Q: What does optB88-vdW give for Sr2TeBr2 (R-3m)?
A: The calculated smallest direct gap is 2.995 eV.

Q: What does HISS give for the (100) surface of MgTl2SiTe4 (I-42m) (16.7 Å film)?
A: The calculated smallest direct gap is 1.450 eV.

Task: estimate the HSE12s result for Zn4STe3 (I-42m) (remark: doubtful: differences from other cells or methods may come from unequal k-meshes, smearings or other settings).
Answer: calculated smallest direct gap 2.285 eV

Q: What does r2SCAN+rVV10 give for the rhombohedral HgCd2O3(11-20) surface (No. 166) (slab thickness = 6.8 Å)?
A: The calculated smallest direct gap is 0.910 eV.

Q: What does HSE06 hybrid DFT give for the orthorhombic Fe2CuS3(010) surface (No. 62) (slab thickness = 4.8 Å) (remark: doubtful)?
A: The calculated smallest direct gap is 0.521 eV.

Q: What does GGA-PBEsol give for the cubic BiNa2Cs(110) surface (No. 225) (slab thickness = 5.7 Å) (remark: doubtful: the gap is so narrow that the bands may be crossed or inverted)?
A: The calculated smallest direct gap is 0.110 eV.

Task: estimate the HSE06+D3 result for a 2D sheet of trigonal AgScP2Se6 (No. 163) (4-layer) (remark: doubtful: the cell may not be fully relaxed).
Answer: calculated smallest direct gap 2.666 eV

Task: estimate the HISS+SOC result for the orthorhombic Li2CsSb(100) surface (No. 59) (slab thickness = 14.3 Å).
Answer: calculated smallest direct gap 1.762 eV

Q: What does HSE06 hybrid DFT give for the orthorhombic ordered AlAs0.5Sb0.5(010) surface (No. 26) (slab thickness = 21.7 Å)?
A: The calculated smallest direct gap is 1.309 eV.

Q: What does GGA-PBEsol give for the orthorhombic SnCa2S4(100) surface (No. 55) (slab thickness = 14.1 Å)?
A: The calculated smallest direct gap is 0.847 eV.

Q: What does HSEsol give for the tetragonal MgSO4(100) surface (No. 82) (slab thickness = 5.2 Å)?
A: The calculated smallest direct gap is 7.343 eV.

Task: estimate the HSE06 hybrid DFT result for the monoclinic InCuSTe(010) surface (No. 9) (slab thickness = 12.4 Å).
Answer: calculated smallest direct gap 1.597 eV

Task: estimate the DFT-LDA result for rhombohedral Sc2CF2 (No. 166).
Answer: calculated smallest direct gap 1.320 eV

Q: What does DFT-LDA give for the tetragonal RuCoSrGe2(100) surface (No. 119) (slab thickness = 8.2 Å) (remark: doubtful: the gap is so narrow that the bands may be crossed or inverted)?
A: The calculated smallest direct gap is 0.152 eV.

Q: What does HSE06 hybrid DFT give for the (110) surface of BaGeP2 (I-42d) (20.3 Å film)?
A: The calculated smallest direct gap is 1.767 eV.

Q: What does HISS give for the double perovskite NbAlCa2O6(010) surface (slab thickness = 10.8 Å)?
A: The calculated smallest direct gap is 5.181 eV.